DFT results

Ta2CoSi2 (space group C2/m) by r2SCAN+rVV10 -> maximum atomic magnetic moment μ_max 0.60 Bohr magnetons, spontaneous magnetization 0.00 T, Fermi-level spin polarization magnitude 0.00 %, energy gain of the FM state over the most stable alternative spin configuration -20 meV per magnetic atom